Calculated properties

## a-InGaZnO<sub>4</sub> (cooling rate 3 K/ps), Zn atom (neighbours O at 1.97, 2.05, 2.14 and 2.32 Å; H at 1.65 Å; nearest metal Zn at 2.70 Å; 1.65 Å from the defect) at interstitial H (charge -1; as H on metal; nearest metals Zn at 1.6 Å, Zn at 1.8 Å, Ga at 3.0 Å, Zn at 3.4 Å and Zn at 3.4 Å)
HSE06 ΔSCF on r2SCAN geometries results
remark: not checked against measurements; a learned potential made the glass; usually not the lowest form at this charge; includes a lasting rearrangement of the glass; without the cell's charged background, about 0.2 eV higher per unit of positive charge
core-electron binding energy shift ΔCEBE of Zn 2p from the Zn mean in the defect-free film: 0.15 eV